We ran DFT-r2SCAN on a (011) slab of Hf3ZnN (Cmcm) and found that its work function is 3.7 eV.
When the (01-11) surface of PrPa2O6 (P-3m1) is calculated with DFT-r2SCAN, the work function is 2.9 eV.